DFT-r2SCAN gives Ag₁₀Si₄O₁₃ [P1̄] a compression modulus of 73 GPa. DFT-PBEsol gives titanium vanadium lead carbide (TiVPbC) [P3̄m1] a compression modulus of 135 GPa. r²SCAN+U+rVV10 gives nickel ruthenium fluoride (NiRuF₆) [R3̄] a compression modulus of 52 GPa. r²SCAN+rVV10 gives magnesium cadmium oxide (Mg₂CdO₃) [P3̄m1] a compression modulus of 161 GPa.